Calculated properties

Formula	Symmetry	System	Method	Remark	Result
Ag₂Zn₃Ga₃	R32, No. 155	-	LDA	-	formation energy -0.01 eV per atom
SnSi4	I-4m2	+1% biaxial strain in the (001) plane	r²SCAN	-	energy relative to the unstrained cell 2.105 meV/atom; mean in-plane stress, positive in tension 1.464 GPa
CaPb₂O₅	C2/c, No. 15	-	v2-sregTM	-	theoretical smallest direct gap 0.639 eV
FePdNi	P6̄m2, No. 187	-	HISS	-	theoretical band gap 0.00 eV
Nb₆AgHg₃	Amm2, No. 38	-	HSE06	-	formation energy 0.07 eV per atom
RuAl₂	I4/mmm, No. 139	uniaxially strained by -2% along [110]	r²SCAN	-	reflectance at 589 nm 43.63 %; refractive index at 589 nm 4.690; extinction coefficient at 589 nm 0.949; refractive index at 193 nm 2.288; extinction coefficient at 193 nm 2.426
NbFe₂	Fd3̄m, No. 227	-	PBEsol	-	density of states within about 0.2 eV of the Fermi level 1.371 states/eV per atom; spin polarisation near the Fermi level -3.09 %; largest spin moment on one atom 0.990 μB
Fe₆SiN₂	P3̄1m, No. 162	at 15 GPa	HSE06	-	magnetic moment 1.41 μB per atom
Hf3ZrS5Te3	P3m1	+2.4% biaxial strain in the (0001) plane	MGGAC	-	theoretical smallest direct gap 0.580 eV
La₂ScAlO₆	C2/m, No. 12	-	WC	-	hole mass (harmonic mean over directions) 1.440 m_e
RhC₄N₂H₄Br₂	Cmmm, No. 65	-	rVV10	-	volume 12.8 Å³ per atom
TaVN	P4/nmm, No. 129	-	MACE-MPA-0 (machine-learned potential)	-	bulk modulus 270 GPa
TaCo	Pm3̄m, No. 221	-	optB88-vdW	not the ground state	volume 14.5 Å³ per atom
NbB₂	P6₃/mmc, No. 194	-	SCAN	-	density of states within about 0.4 eV of the Fermi level 0.110 states/eV per atom
Sr₃Ga₃Si₂SbO₁₄	P321, No. 150	-	SevenNet-0 (machine-learned potential)	-	bulk modulus 98 GPa
SbGaO3	R3m	-	HSE06+BSE	-	refractive index at 589 nm with excitons 2.314
MoZr₂Se₃Te₃	P3m1, No. 156	-	r²SCAN+rVV10	-	density 6.356 g/cm³; mean distance to the nearest neighbour 2.740 Å; lattice constant a 3.745 Å; lattice constant c 19.32 Å; mean distance from the Mo site to its 6 nearest neighbours 2.613 Å
CaLaCu₂Si₄	Amm2, No. 38	-	HSE12	-	density of states within about 0.2 eV of the Fermi level 0.236 states/eV per atom
HfRhSn	Pnma, No. 62	-	HSE06	-	volume 19.0 Å³ per atom
Mn₂Ga₂Si	P3̄m1, No. 164	-3% biaxial strain in (0001), no Poisson relaxation	MGGAC	-	magnetic moment 0.89 μB per atom
Co₄Ga	I4/m, No. 87	ferromagnetic (001) planes stacked antiferromagnetically	PBEsol	-	magnetic moment 0.00 μB per atom
PdPt	Cmmm	-	PBEsol	doubtful: the cells may differ in a second way, such as a distortion that only some of them made, so their differences needn't come from the stated change	formation energy 0.02 eV per atom
PbCdSeTe	P2/m, No. 10	-	HSE06	-	theoretical band gap 0.24 eV
Fe6SnSi	P4/mmm	spins alternating (100) planes	PBEsol	-	density 8.635 g/cm³; mean distance to the nearest neighbour 2.414 Å